formula  symmetry  functional  result  measured
LiSiBO4  I-4  DFT (r2SCAN)  density 2.77 g/cm^3; decomposition energy ΔEd (compound minus competing phases) -6 meV atom⁻¹  -
AgSbTe  Pnma, orthorhombic  r²SCAN+rVV10  density 6.06 g/cm^3; decomposition energy ΔEd (compound minus competing phases) 64 meV atom⁻¹; atomisation energy per atom 2.84 eV atom⁻¹; N(EF) 0.08 per eV per atom  -
lithium iron oxide (Li3FeO3)  Pnma, orthorhombic  DFT (r2SCAN)  density 3.00 g/cm^3; decomposition energy ΔEd (compound minus competing phases) 21 meV atom⁻¹; atomisation energy per atom 4.50 eV atom⁻¹  -
AcIr2  Fd-3m  DFT (r2SCAN)  density 16.87 g/cm^3; decomposition energy ΔEd (compound minus competing phases) -90 meV atom⁻¹; atomisation energy per atom 6.54 eV atom⁻¹; N(EF) 0.32 per eV per atom  -
barium silver oxide (BaAg2O2)  P-3m1, trigonal  DFT (r2SCAN)  density 7.41 g/cm^3; decomposition energy ΔEd (compound minus competing phases) 200 meV atom⁻¹; atomisation energy per atom 3.79 eV atom⁻¹  -
NaSr3RuO6  R-3c  DFT (r2SCAN)  density 5.20 g/cm^3; decomposition energy ΔEd (compound minus competing phases) -86 meV atom⁻¹; atomisation energy per atom 5.14 eV atom⁻¹  -
ZnSiBi2  I-42d, tetragonal  HSE06+D3  density 7.29 g/cm^3; decomposition energy ΔEd (compound minus competing phases) 253 meV atom⁻¹  -
Fe-Co-Cu compound Fe8Co2Cu  C2/m, monoclinic  DFT (r2SCAN)  density 8.16 g/cm^3; decomposition energy ΔEd (compound minus competing phases) 72 meV atom⁻¹; atomisation energy per atom 4.63 eV atom⁻¹; N(EF) 0.53 per eV per atom  -
antifluorite Na2S  Fm-3m  r²SCAN+rVV10  density 1.92 g/cm^3; decomposition energy ΔEd (compound minus competing phases) -603 meV atom⁻¹; atomisation energy per atom 3.06 eV atom⁻¹  density = 1.856 g/cm³ (293 K), cohesive energy = 2.94 eV per atom (heats of formation)
Ba-Ni-Zn compound BaNiZn2  Cmcm, orthorhombic  DFT (r2SCAN)  density 6.30 g/cm^3; decomposition energy ΔEd (compound minus competing phases) 9 meV atom⁻¹; atomisation energy per atom 2.62 eV atom⁻¹; N(EF) 0.53 per eV per atom  -
NiSeO4 (nickel selenate)  Cmcm, orthorhombic  r²SCAN+U  density 4.77 g/cm^3; decomposition energy ΔEd (compound minus competing phases) -79 meV atom⁻¹  density = 4.808 g/cm³ (NiSO4 type, 298 K, X-ray density, X-ray powder diffraction)
Ti-Cu-In compound Ti2CuIn  I4/mmm, tetragonal  DFT-PBEsol  density 7.08 g/cm^3; decomposition energy ΔEd (compound minus competing phases) 42 meV atom⁻¹; N(EF) 1.09 per eV per atom  -
Ba10Gd3Y2Cu15O35  Pmmm, orthorhombic  DFT (r2SCAN)  density 6.79 g/cm^3; decomposition energy ΔEd (compound minus competing phases) 8 meV atom⁻¹; atomisation energy per atom 5.10 eV atom⁻¹; N(EF) 0.18 per eV per atom  -
sodium yttrium zinc fluoride (NaYZn2F8)  I422, tetragonal  DFT (r2SCAN)  density 4.45 g/cm^3; decomposition energy ΔEd (compound minus competing phases) 52 meV atom⁻¹; atomisation energy per atom 4.51 eV atom⁻¹  -
PrPt3In2  Pnma  DFT (r2SCAN)  density 13.23 g/cm^3; decomposition energy ΔEd (compound minus competing phases) -1 meV atom⁻¹; N(EF) 0.35 per eV per atom  -
Ag2GaBSe4  I-4, tetragonal  DFT (r2SCAN)  density 5.78 g/cm^3; decomposition energy ΔEd (compound minus competing phases) 29 meV atom⁻¹; atomisation energy per atom 3.44 eV atom⁻¹  -
Nb-Ni compound NbNi5  F-43m, cubic  DFT (r2SCAN)  density 9.21 g/cm^3; decomposition energy ΔEd (compound minus competing phases) 11 meV atom⁻¹; atomisation energy per atom 5.13 eV atom⁻¹; N(EF) 0.59 per eV per atom  -
La3RuSi3  C2/m  DFT (r2SCAN)  density 6.01 g/cm^3; decomposition energy ΔEd (compound minus competing phases) 44 meV atom⁻¹; atomisation energy per atom 5.37 eV atom⁻¹; N(EF) 0.42 per eV per atom  -
In2Se2S  R3m, rhombohedral  DFT (r2SCAN)  density 5.11 g/cm^3; decomposition energy ΔEd (compound minus competing phases) 4 meV atom⁻¹; atomisation energy per atom 3.27 eV atom⁻¹  -
La-Co compound La3Co  Pnma, orthorhombic  DFT-PBEsol  density 7.17 g/cm^3; decomposition energy ΔEd (compound minus competing phases) 1 meV atom⁻¹; N(EF) 1.24 per eV per atom  -
Ti4GeSi7  I212121  DFT (r2SCAN)  density 4.49 g/cm^3; decomposition energy ΔEd (compound minus competing phases) 45 meV atom⁻¹; atomisation energy per atom 5.11 eV atom⁻¹; N(EF) 0.36 per eV per atom  -
LiCaCrF6  P-31c  r²SCAN+U  density 3.23 g/cm^3; decomposition energy ΔEd (compound minus competing phases) -18 meV atom⁻¹  -
Ti5ON4  Immm, orthorhombic  DFT (r2SCAN)  density 5.42 g/cm^3; decomposition energy ΔEd (compound minus competing phases) 35 meV atom⁻¹; atomisation energy per atom 6.62 eV atom⁻¹; N(EF) 0.50 per eV per atom  -
Rb4OBr2  I4/mmm, tetragonal  r²SCAN+rVV10  density 3.47 g/cm^3; decomposition energy ΔEd (compound minus competing phases) 17 meV atom⁻¹; atomisation energy per atom 2.92 eV atom⁻¹  -